First-principles data

| compound | space group | theory | avg. distance from Au to its 3 NNs [Å] | avg. distance from Ag to its 3 NNs [Å] |
|---|---|---|---|---|
| Ca2AgAuP2 | C2/m | r2SCAN | 2.473 | 2.482 |